Computed values

formula & symmetry & functional & atomic volume [Å^3/atom] \\
\hline
rhombohedral Cr$_{2}$NiGeO$_{6}$ & R3 & r²SCAN+U & 9.6 \\
TiW2Ni & F-43m & r²SCAN & 14.7 \\